r²SCAN run on tetragonal BaAl4 in I4/mmm finished: cell volume per atom = 24 Å^3/atom
HSE run on K2NiF4-type calcium orthogermanate in I4/mmm finished: computed minimum vertical gap between the valence and conduction bands = 5.61 eV
the study of adsorption in HSE06 (starting from r²SCAN's structures) run on orthorhombic Ti3Mo3B4(122) surface in Amm2 finished: CO adsorption energy (HSE06) = -2.688 eV
r²SCAN run on rhombohedral MgHg8Zn7O16(11-20) surface in R-3m finished: specific surface energy = 0.5 J m⁻²
HSE run on CdAsP in C2 finished: computed minimum vertical gap between the valence and conduction bands = 1.78 eV, computed band gap with SOC = 1.20 eV
GGA-PBEsol run on tetragonal Dy4Cd in I4/mmm (remark: 4f moments left out) finished: net magnetization = 0.0 μ_B/atom
r²SCAN, against HSE06's band edges run on monoclinic Ag2CdSiSe2S2 in C2, point defect As_Se finished: donor ionization energy ΔED from the conduction band edge = 1.71 eV, acceptor charge transition level referenced to the VBM = 1.00 eV, distance of the deepest charge transition level from the closer band edge = 0.72 eV
r²SCAN+rVV10 run on tetragonal SrRuGe in P4/nmm finished: K0 = 53 GPa
r²SCAN+rVV10 run on Rb3I2Br in Immm finished: ΔEf = -1.8 eV/atom
r²SCAN run on triclinic Sr7Pa4TiF44 in P1 finished: ΔEf = -3.6 eV/atom
r²SCANh run on Ba8CaZn7As8F8 in I-4m2 finished: ΔEf = -2.2 eV/atom
r²SCAN+rVV10 run on orthorhombic Sr4GaSb(010) surface in Pnma finished: workfunction = 2.7 eV
r²SCAN run on Ac3Pt8Au in R3m finished: crystallographic density Dx = 16.64 g cm⁻³, E_compound − E_competing phases = 6 meV/atom, crystal binding energy relative to isolated atoms = 5.92 eV/atom, DOS at EF = 0.56 per eV per atom
G0W0 from r²SCAN run on InGa2P3 in Cc finished: computed Eg^G₀W₀ = 2.30 eV
r²SCAN+rVV10 run on orthorhombic Y3SiN2(011) surface in Pmmn finished: specific surface energy = 1.4 J m⁻²
r²SCAN run on triclinic Ba24CuMo7O48 in P1 finished: cell volume per atom = 16 Å^3/atom